Calculated properties

RbAgCu$_2$I$_4$ (P2) by r2SCAN+rVV10 → calculated energy gap 2.29 eV
CsPO3 (Pnma) by HSE06 hybrid DFT → calculated energy gap 6.64 eV